Simulation summary

Formula & Space group & System & Theory & Remark & Result \\
\hline
orthorhombic NaSrTa₂O₆ & Cmmm, orthorhombic & neutral native O interstitial (Oᵢ), 30 atoms per supercell & vdW-DF2 & - & mean density of states in a window of roughly ±0.4 eV centred on E_F 0.099 states/eV per atom \\
hexagonal RuCo₂Ni & P6̄m2, hexagonal & In-for-Ru substitution (InRu), substituted fraction x = 1/9 & DFT-PBEsol & - & mean density of states in a window of roughly ±0.4 eV centred on E_F 1.255 states/eV per atom; spin polarization near the Fermi level -33.11 %; net spin magnetisation per cell 32.54 Bohr magnetons; largest atomic spin magnetic moment 1.583 Bohr magnetons \\
tetragonal USiSe & I4/mmm, tetragonal & Bi-for-Se substitution (BiSe), Bi doping level: 25% & DFT-PBEsol & - & mean density of states in a window of roughly ±0.4 eV centred on E_F 1.782 states/eV per atom; spin polarization near the Fermi level 60.40 %; net spin magnetisation per cell 5.73 Bohr magnetons; largest atomic spin magnetic moment 1.519 Bohr magnetons \\
orthorhombic Sr₂Pt₃AgGe₄ & C222, orthorhombic & Al-for-Ge substitution (AlGe) (site 3 of 3), substituted fraction x = 1/12 & HISS & - & mean density of states in a window of roughly ±0.4 eV centred on E_F 0.347 states/eV per atom \\
Y2Pd4GaGe3 & C222 & Bi substituting for Ge (4-fold site), 1 in 9 & DFT-PBEsol & - & mean density of states in a window of roughly ±0.4 eV centred on E_F 0.556 states/eV per atom \\
orthorhombic La₅Ir₂Sb & Fmmm, orthorhombic & - & DFT-HSE06 & - & mean density of states in a window of roughly ±0.4 eV centred on E_F 0.722 states/eV per atom \\
L12 CrPd₃ & - & neutral interstitial O (Oᵢ), 32 atoms per supercell & DFT-r2SCAN & - & mean density of states in a window of roughly ±0.4 eV centred on E_F 1.065 states/eV per atom; net spin magnetisation per cell 0.002 Bohr magnetons; largest atomic spin magnetic moment 3.519 Bohr magnetons \\
trigonal B₃N₂As & P3m1, trigonal & Te-for-As substitution (TeAs) (site 2 of 2), substituted fraction x = 1/8 & DFT-HSE06 & doubtful & mean density of states in a window of roughly ±0.4 eV centred on E_F 0.136 states/eV per atom \\
Ag6BiPSe8 & F-43m & - & N12 & - & mean density of states in a window of roughly ±0.4 eV centred on E_F 0.492 states/eV per atom; alloy formation enthalpy from the P4̄3m parent compounds Ag₃BiSe₄ and Ag₃PSe₄ 25.16 meV per atom \\
cubic PtIn₂ & Fm3̄m, cubic & Ga-for-In substitution (GaIn), Ga doping level: 6.25% & optB88-vdW & - & mean density of states in a window of roughly ±0.4 eV centred on E_F 0.423 states/eV per atom \\
WC-type NbN & - & Sn-for-Nb substitution (SnNb), substituted fraction x = 1/18 & DFT (LDA) & - & mean density of states in a window of roughly ±0.4 eV centred on E_F 0.258 states/eV per atom \\
rhombohedral Mg₃RhZn₈ & R3m, rhombohedral & - & SCAN+rVV10 & doubtful & mean density of states in a window of roughly ±0.4 eV centred on E_F 0.214 states/eV per atom \\
β-Hg & - & - & DFT-r2SCAN & doubtful: it relaxed to a cell whose proportions differ from the given one's by over 8% & mean density of states in a window of roughly ±0.4 eV centred on E_F 0.163 states/eV per atom \\
orthorhombic Zr₇TiCo₄ & Imma, orthorhombic & far configuration & DFT-HSE06 & - & mean density of states in a window of roughly ±0.4 eV centred on E_F 0.783 states/eV per atom \\
Ti2AlC MAX phase & P63/mmc & Pt substituting for Ti, 6.25% Pt & DFT-PBEsol & - & mean density of states in a window of roughly ±0.4 eV centred on E_F 0.456 states/eV per atom \\
tetragonal CaPdRhGe₂ & I4̄m2, tetragonal & neutral antisite Rh on the Ge sublattice (RhGe), 25 atoms per supercell & TASK & - & mean density of states in a window of roughly ±0.4 eV centred on E_F 0.459 states/eV per atom \\
cubic TaFe & Pm3̄m, cubic & neutral vacant Ta site (VTa), 32 atoms per supercell & SOGGA & - & mean density of states in a window of roughly ±0.4 eV centred on E_F 0.826 states/eV per atom; spin polarization near the Fermi level 48.61 %; net spin magnetisation per cell 10.78 Bohr magnetons; largest atomic spin magnetic moment 1.073 Bohr magnetons \\
tetragonal La₅Zn₃ & P4/mmm, tetragonal & Ga-for-Zn substitution (GaZn) (site 1 of 2), substituted fraction x = 1/12 & r2SCAN+SOC & - & mean density of states in a window of roughly ±0.4 eV centred on E_F 1.004 states/eV per atom \\
monoclinic Ba₃Pd₂Zn₄ & C2/m, monoclinic & Ni-for-Zn substitution (NiZn) (next to 1 Pd and 2 Zn), substituted fraction x = 1/12 & r2SCAN+rVV10 & - & mean density of states in a window of roughly ±0.4 eV centred on E_F 0.581 states/eV per atom \\
hexagonal Ta₆FeGa₂ & P6̄2m, hexagonal & - & DFT-PBEsol & - & mean density of states in a window of roughly ±0.4 eV centred on E_F 0.632 states/eV per atom \\
monoclinic Ba₈Au₂P & C2/m, monoclinic & - & DFT-HSE06 & - & mean density of states in a window of roughly ±0.4 eV centred on E_F 0.899 states/eV per atom \\
trigonal V₁₀Si₆C & P3̄1m, trigonal & Nb-for-vanadium substitution (Nb_V) (site 3 of 3), substituted fraction x = 1/20 & DFT-PBEsol & - & mean density of states in a window of roughly ±0.4 eV centred on E_F 0.684 states/eV per atom \\
hexagonal Fe₃Al₂Si & P6₃/mmc, hexagonal & neutral vacant Al site (VAl), 36 atoms per supercell & DFT-r2SCAN & - & mean density of states in a window of roughly ±0.4 eV centred on E_F 0.424 states/eV per atom; spin polarization near the Fermi level -26.74 %; net spin magnetisation per cell 32 Bohr magnetons; largest atomic spin magnetic moment 1.978 Bohr magnetons \\
rhombohedral Ti₂Nb₄Co₇ & R3m, rhombohedral & Al-for-Ti substitution (AlTi) (15-fold site), substituted fraction x = 1/8 & r2SCAN+rVV10 & - & mean density of states in a window of roughly ±0.4 eV centred on E_F 1.087 states/eV per atom; spin polarization near the Fermi level -12.33 %; net spin magnetisation per cell 29.81 Bohr magnetons; largest atomic spin magnetic moment 1.814 Bohr magnetons \\
BaMn2PAs & I4mm & - & r2SCAN+rVV10 & doubtful: the cells may be in different spin or electronic states, so their differences needn't come from the stated change & mean density of states in a window of roughly ±0.4 eV centred on E_F 0.793 states/eV per atom \\
hexagonal TaSnSe₂ & P6₃/mmc, hexagonal & - & OFR2 & doubtful & mean density of states in a window of roughly ±0.4 eV centred on E_F 0.413 states/eV per atom \\
rhombohedral Sc₅Hf₃N₈ & R3̄m, rhombohedral & - & DFT-HSE06 & - & mean density of states in a window of roughly ±0.4 eV centred on E_F 0.162 states/eV per atom \\
hexagonal Mg₃RuRh₂Sn₃ & P6̄2m, hexagonal & - & DFT-HSE06 & - & mean density of states in a window of roughly ±0.4 eV centred on E_F 0.367 states/eV per atom \\
tetragonal Sc₃AgIn₂ & P4/mmm, tetragonal & neutral interstitial N (Nᵢ), 24 atoms per supercell & DFT-PBEsol & - & mean density of states in a window of roughly ±0.4 eV centred on E_F 0.733 states/eV per atom \\
orthorhombic CaAgGe₂ & Pnma, orthorhombic & - & DFT-r2SCAN & - & mean density of states in a window of roughly ±0.4 eV centred on E_F 0.240 states/eV per atom \\
FeCo5Al6 & Cmmm & - & DFT (LDA) & - & mean density of states in a window of roughly ±0.4 eV centred on E_F 0.459 states/eV per atom \\
Ti4CrGa3 & I4/mmm & - & DFT-r2SCAN & - & mean density of states in a window of roughly ±0.4 eV centred on E_F 0.727 states/eV per atom \\